At the DFT-r2SCAN level, SmCrS3 (Pnma) (at 600 K) shows a frequency at which the normalised accumulated lattice thermal conductivity reaches 50% of 61 cm^-1 and a frequency at which the normalised accumulated lattice thermal conductivity reaches 90% of 193 cm^-1.
According to DFT-r2SCAN, Li<sub>2</sub>CsBS<sub>3</sub> (Pnma, orthorhombic) (at 300 K) has a frequency at which the normalised accumulated lattice thermal conductivity reaches 50% of 44 cm^-1 and a frequency at which the normalised accumulated lattice thermal conductivity reaches 90% of 265 cm^-1.